According to SevenNet-l3i5 (machine-learned potential), Sr2PdO4 in Cmmm (remark: without LO-TO splitting) has a highest Γ-point phonon frequency of 477 cm^-1.

According to HSE06, ZnAg2SiTe4 in No. 121 has a m_e* of 0.12 m0.

According to PBEsol, rock-salt RaSe has an average high-frequency dielectric constant of 5.338, a static refractive index n(0) averaged over directions of 2.310 and a birefringence Δn (n_e − n_o) of 0.000.

At the PBEsol level, NiPt2Cu2Ga in P2/m shows an atomic volume of 13 Å3/atom.